First-principles data

LiCo2Si (space group No. 225) / HSE06 / near-Fermi-level density of states (DOS, window half-width ≈ 0.2 eV): 0.246 states/eV per atom / average Fermi velocity: 8.291 10⁵ m/s
C2P2Te3 (space group Pnma) / HSE06 / calculated Eg: 0.59 eV
MoCoSi (space group No. 62) / r2SCAN / ΔHf: -0.41 eV atom⁻¹
Mn3Cu (space group No. 59), uniaxial strain ∥ [001]: -2.25%, transverse dimensions constant / r2SCAN (remark: doubtful) / calculated Eg: 0.00 eV
MgTiPd4 (space group Cmmm) / PBEsol / lowest q = 0 optical phonon frequency ν_opt (minus sign if imaginary): 34.97 cm^-1
Co2FeNiS6 (space group No. 146), +1.5% [0001] uniaxial strain / PBEsol / lattice constant a: 5.607 Å / length of lattice vector c: 15.03 Å / crystallographic density Dx: 5.173 g/cc / ⟨dNN⟩: 2.184 Å / shortest Co–X distance (X in the first shell): 2.178 Å / d_max from Co to its first coordination shell: 2.274 Å
YAlO3 (space group No. 62), +3% biaxial strain parallel to (100), zero out-of-plane strain / r2SCAN / ⟨dNN⟩: 2.016 Å / shortest O–X distance (X in the first shell): 1.942 Å / d_max from O to its first coordination shell: 1.960 Å
ordered Sn0.5Si1.5O3 (space group No. 146), ordered R3 structure with 54% unlike-atom pairs / DD-r2SCANH / calculated Eg: 2.26 eV